- NH2NH/Rh(111) with 1.3 acac nm⁻² preadsorbed, 1.57 nm² cell, acac: acetylacetonate: r2SCAN+rVV10//rev-vdW-DF2 (remark: the same calculation in rev-vdW-DF2 missed its lab check on clean surfaces; the slab's lower magnetic state isn't used; the clean surface's cell may differ in width) change in adsorption energy from the clean surface (positive if weaker) -0.05 eV
- oxygen interstitial (O_i) in amorphous In-Zn oxide with In:Zn = 5:1, charge state -1, O–In bond lengths 2.10, 2.17 and 2.29 Å: DFT-r2SCAN (remark: a learned potential made the glass; a lower form of another sort isn't counted) Bader charge of that O -0.87 e
- 4H-SiC(000-1) with bilayer-height steps and H termination away from the reaction site, reaction B(CH3)3(g) → B(CH3)2* + CH3* (dissociative adsorption) at two neighbouring atoms of a step's edge (bare Si and bare Si), 2.62 nm² surface cell: transition-state theory on HSE06-D3(BJ)//r2SCAN+rVV10 (remark: r2SCAN+rVV10 missed its lab check on barriers; a spin crossing wasn't calculated) log10 of the rate constant of crossing the barrier in s⁻¹ (from the adsorbed state, 1100 °C) 12.4, log10 of the rate constant of crossing the barrier in s⁻¹ (from the adsorbed state, 1350 °C) 12.5, log10 of the rate constant of crossing the barrier in s⁻¹ (from the adsorbed state, 1600 °C) 12.6
- tetragonal Y2CdGe2 in No. 127, r2SCAN-optimized geometry: PBEsol + Boltzmann transport with a constant relaxation time (remark: the same calculation in r2SCAN missed its lab check on Hall coefficients for a constant mean free path; a component's sign depends on the scattering that is assumed) ordinary weak-field Hall coefficient at 295 K (negative if electron-like) (field along a) -0.439 ×10⁻¹⁰ m³/C, ordinary weak-field Hall coefficient at 295 K (negative if electron-like) (field along c) 21.2 ×10⁻¹⁰ m³/C, ordinary weak-field Hall coefficient at 295 K (negative if electron-like) (averaged over directions) 6.77 ×10⁻¹⁰ m³/C
- reaction SiCH3* → CH3* + Si* on Si-terminated C49-TiSi2(021) (axes a < c < b): rev-vdW-DF2 (remark: not checked against measurements) reaction energy (each species adsorbed separately) 0.03 eV
- α-cristobalite SiO2(101) slab terminated by 4.9 single Si–OH groups per nm² of surface, etch step (*O)Si(OH)3 + HCOOH(g) → *OH + Si(OCHO)(OH)3(g) (HCOOH breaking the last Si-O back bond; once the site has reacted with 2 H2O), 1.63 nm² surface cell: HSE06-D3(BJ)//r2SCAN+rVV10 (remark: r2SCAN+rVV10 missed its lab check on barriers) activation barrier (from the adsorbed state) 1.96 eV, transition-state energy (relative to the separated reactants) 1.09 eV, reverse barrier (from the adsorbed products) 1.40 eV, overall barrier (largest rise from any state to a later one, desorption included) 1.96 eV
- Pd_5 cluster on 1L-WSe2, lowest-energy isomer identified, without surface reaction: rev-vdW-DF2 (remark: the same calculation in r2SCAN+rVV10 missed its lab check) binding energy per atom against isolated adatoms (positive if bound) 0.44 eV, energy to detach one atom as an isolated adatom 0.79 eV, energy per atom relative to the bulk metal 1.62 eV, binding energy per atom against free atoms (positive if bound) 2.40 eV, energy to split into adsorbed clusters of 3 and 2 atoms 1.37 eV
- Cu in Fm-3m, Nb on Cu's site next to a vacancy of Cu, in the lowest form on its migration path: DFT-r2SCAN (remark: a rival form or path lies close; the same calculation in PBEsol missed its lab check) lowest principal value of the elastic dipole (positive if it expands the crystal) 0.0 eV, middle principal value of the elastic dipole (positive if it expands the crystal) 3.8 eV, highest principal value of the elastic dipole (positive if it expands the crystal) 4.9 eV
- Si-substituted GaN(0001) (one Si at the closest equivalent top-layer position with no bond to the reaction site, surface otherwise H-covered), reaction CH3* + H* → CH4(g) (recombinative desorption) at two neighbouring top atoms (Ga-CH3 and Ga-H), H coverage of 3/4 monolayer, surface supercell of 1.05 nm²: HSE06-D3(BJ)//r2SCAN+rVV10 (remark: not checked against measurements; includes a rearrangement after desorption; its electronic state is in doubt) desorption energy of the gaseous product -0.15 eV
- monoclinic zirconium dioxide in No. 14, Ge-for-Zr substitution (Ge(Zr)), charge -1, spin 1/2, about C1 symmetry, nucleus: O with 3 Zr at 2.08 to 2.19 Å, 2.57 Å from the atom with the most spin: PBEsol on HSE06 geometries (remark: this charge is never the stable one) isotropic ¹⁷O hyperfine coupling a -26.6 MHz, axial ¹⁷O hyperfine coupling b (A∥ = a + 2b) -4.65 MHz, quadrupole coupling eQVzz/h of ¹⁷O -1.27 MHz, net spin on the atom (in its Voronoi cell) 0.042 electrons
- Si(111) whose top-layer Si atoms each carry one F, etch step (*Si)3SiF + HF(g) → (*Si)2SiF2 + *SiH (HF breaking the Si-Si back bond), 1.15 nm² surface cell: r2SCAN+rVV10 (remark: not checked against measurements) adsorption energy before reaction (negative if bound) -0.17 eV, reaction energy (from the separated reactants to the product) -0.58 eV
- gas-phase dissociative electron attachment e⁻ + EtPO3H2 → CH3CHP(O)(OH)2⁻ + H, parent molecule: ethylphosphonic acid: ωB97M-V//ωB97X-D3(BJ) (remark: not checked against measurements) thermochemical threshold energy at 0 K 2.64 eV